| formula | space group | system | method | remark | result |
|---|---|---|---|---|---|
| Zr₂CuAl | P4/mmm | - | PBEsol | - | DOS near EF (about ±0.2 eV) 0.565 states/eV per atom; Fermi-surface average of vF 3.783 10⁵ m/s; VRH shear modulus G 53.15 GPa; E_Hill 138.7 GPa; single-crystal elastic constant C11 164.1 GPa; single-crystal elastic constant C12 82.55 GPa |
| 2H-TaSe₂ | P6₃/mmc | - | HSE06+D3(BJ) | - | DOS near EF (about ±0.2 eV) 0.647 states/eV per atom |
| NiCu₂Sn₄ | R3̄m | at the lattice parameters of AuCu₂Sn₄ | PBEsol | - | DOS near EF (about ±0.2 eV) 0.444 states/eV per atom |
| TiMn2S6 | C2/m | at 1 GPa | r²SCAN-L | - | DOS near EF (about ±0.2 eV) 0.207 states/eV per atom; near-EF spin polarization -20.78 %; largest local spin magnetic moment μ_spin 2.795 μ_B |
| TaS₂ | R3̄m | -1% strain applied along the [112̄0] axis | LDA | - | DOS near EF (about ±0.2 eV) 0.465 states/eV per atom; Fermi-surface average of vF 5.542 10⁵ m/s; E_strained − E_unstrained 1.099 meV/atom; applied uniaxial stress (σ > 0 for tension) -1.781 GPa |
| TaFeGa₅ | P4/mmm | - | optPBE-vdW | doubtful: the k-mesh, or the interpolation on it, may be too coarse | DOS near EF (about ±0.2 eV) 0.512 states/eV per atom |
| DyNb₂Al₄ | I4/mmm | - | WC | - | DOS near EF (about ±0.2 eV) 2.765 states/eV per atom; near-EF spin polarization -80.25 %; largest local spin magnetic moment μ_spin 4.829 μ_B |
| δ-VN | - | under 4 GPa pressure | r²SCAN | - | DOS near EF (about ±0.2 eV) 0.794 states/eV per atom; Fermi-surface average of vF 4.524 10⁵ m/s |
| PtPd₂Cu | P4/mmm | - | HSE06 | - | DOS near EF (about ±0.2 eV) 0.674 states/eV per atom; Fermi-surface average of vF 5.097 10⁵ m/s |
| Pt₃S₂Se₂Te₂ | P3m1 | -1.5% strain applied along the [112̄0] axis | LDA | - | DOS near EF (about ±0.2 eV) 0.229 states/eV per atom |
| Heusler MnNi2Sb | Fm-3m | - | r²SCAN | - | DOS near EF (about ±0.2 eV) 0.491 states/eV per atom; Fermi-surface average of vF 4.844 10⁵ m/s; near-EF spin polarization -14.45 %; largest local spin magnetic moment μ_spin 3.898 μ_B |
| Ni₅Si | P6̄2m | +2.25% strain applied along the [112̄0] axis | LDA | - | DOS near EF (about ±0.2 eV) 1.247 states/eV per atom |
| Mn₂B | I4/mcm | - | LDA | - | DOS near EF (about ±0.2 eV) 0.820 states/eV per atom |
| Ta2CrTe6 | C2/m | - | optB86b-vdW | - | DOS near EF (about ±0.2 eV) 0.667 states/eV per atom; near-EF spin polarization 15.58 %; largest local spin magnetic moment μ_spin 2.836 μ_B |
| Mn2MoN | R3m | +2% biaxial strain in the (11-20) plane | HSE06 | - | DOS near EF (about ±0.2 eV) 0.406 states/eV per atom; near-EF spin polarization 0.07 %; largest local spin magnetic moment μ_spin 3.046 μ_B |
| A15 V₃Ir | Pm3̄n | - | HSE06 | doubtful | DOS near EF (about ±0.2 eV) 0.213 states/eV per atom |
| FePtPd₃Ir₃ | Pmm2 | - | vdW-DF-cx | - | DOS near EF (about ±0.2 eV) 1.151 states/eV per atom; near-EF spin polarization -0.98 %; largest local spin magnetic moment μ_spin 2.929 μ_B |
| Fe₄CoAl₂ | R3̄m | - | LDA | - | DOS near EF (about ±0.2 eV) 0.803 states/eV per atom; near-EF spin polarization 42.96 %; largest local spin magnetic moment μ_spin 1.992 μ_B |
| NbNi₂Si | Fm3̄m | - | PBEsol+SOC | - | DOS near EF (about ±0.2 eV) 0.520 states/eV per atom |
| Mo₂Ag₃Co₃ | Amm2 | -1.5% strain applied along the [010] axis | r²SCAN | - | DOS near EF (about ±0.2 eV) 0.667 states/eV per atom; near-EF spin polarization 27.97 %; largest local spin magnetic moment μ_spin 1.553 μ_B |
| MgTiCdGa | Pmmm | -1.5% biaxial strain in the (010) plane, other dimensions held | vdW-DF2 | - | DOS near EF (about ±0.2 eV) 0.562 states/eV per atom; Fermi-surface average of vF 3.794 10⁵ m/s; E_strained − E_unstrained 4.806 meV/atom; mean in-plane stress σ∥ (positive = tensile) -2.460 GPa |
| Mn₂SbBi | R3̄m | - | rSCAN | - | DOS near EF (about ±0.2 eV) 0.285 states/eV per atom; Fermi-surface average of vF 8.929 10⁵ m/s; near-EF spin polarization 64.50 %; largest local spin magnetic moment μ_spin 4.120 μ_B |
| MgNbCo₄Ga₂ | P4/mmm | - | r²SCAN | - | DOS near EF (about ±0.2 eV) 0.497 states/eV per atom; near-EF spin polarization 44.44 %; largest local spin magnetic moment μ_spin 0.560 μ_B |
| MnNi₇ | Fm3̄m | under 16 GPa pressure | PBEsol+SOC | - | DOS near EF (about ±0.2 eV) 1.292 states/eV per atom; largest local spin magnetic moment μ_spin 2.985 μ_B; largest orbital moment magnitude on any atom 0.059 μ_B |
| La2Mg5Zn3 | C2 | on the lattice of La2Zn3Ag5 | PBEsol | - | DOS near EF (about ±0.2 eV) 0.681 states/eV per atom |
| SrZn₅Bi₄ | P3̄m1 | - | HSE06 | - | DOS near EF (about ±0.2 eV) 0.183 states/eV per atom |
| Hf₂CoCu₃Al₂ | P3m1 | +0.8% strain applied along the [112̄0] axis | GAM | - | DOS near EF (about ±0.2 eV) 0.583 states/eV per atom; E_strained − E_unstrained 0.520 meV/atom; applied uniaxial stress (σ > 0 for tension) 1.519 GPa |
| Mo₄GaSiC₂ | P6̄m2 | - | r²SCAN | - | DOS near EF (about ±0.2 eV) 0.512 states/eV per atom |
| TiMnCo₆ | P4/mmm | - | PBEsol+SOC | - | DOS near EF (about ±0.2 eV) 1.206 states/eV per atom; largest local spin magnetic moment μ_spin 1.609 μ_B; largest orbital moment magnitude on any atom 0.017 μ_B |
| 1T-TiS₂ | - | -2% strain applied along the [0001] axis | GFN1-xTB (tight binding) | doubtful: it relaxed to a cell whose proportions differ from the given one's by over 8% | DOS near EF (about ±0.2 eV) 1.742 states/eV per atom; Fermi-surface average of vF 0.521 10⁵ m/s; E_strained − E_unstrained 2.023 meV/atom; applied uniaxial stress (σ > 0 for tension) -1.439 GPa |
| Ru₂O₃ | Cmcm | at the lattice parameters of Fe₂O₃ | LDA | - | DOS near EF (about ±0.2 eV) 0.860 states/eV per atom |
| Fe₂TlS₂ | I4/mmm | - | PBEsol | - | DOS near EF (about ±0.2 eV) 0.296 states/eV per atom |